{"formula": "SiC", "sg": "P63mc", "case": "Si-site Nb at the Si-core 90° partial (Shockley type, basal plane), 4H polytype, Burgers vector 1/3⟨1-100⟩, line along ⟨11-20⟩, glide plane (0001), core structure: glide set, with the double-period reconstruction, one defect per 12.3 Å of line", "xc": "r2SCAN meta-GGA", "distance from Nb to its nearest atom (in the bulk, charge +1) [Å]": 2.02, "Löwdin charge of Nb (in the bulk, charge +1) [e]": 1.23}